Simulation summary

r2SCAN+rVV10 run on Si(100)-(2×1), with one H on each dimer atom, reaction Mo(MeCp)(CO)2(NO) → Mo(CO)2(NO)* + MeCp* (opening one of the surface's Si-Si bonds; Mo(MeCp)(CO)2(NO) = dicarbonyl(methylcyclopentadienyl)(nitrosyl)molybdenum), 1.18 nm² cell finished: length of the new Mo-Si bond in the product = 2.53 Å, length of the new C-Si bond in the product = 1.92 Å